Calculations on a Mg₂CdSe₂Te(1 0 0) slab (Cmc2₁) (film thickness 19.6 Å) with HSEsol yield an ionization energy of 6.4 eV.
With HSE06, we obtain for a SrCoSeO₆(11-20) slab (P312) (film thickness 7.3 Å) an ionization energy of 7.9 eV.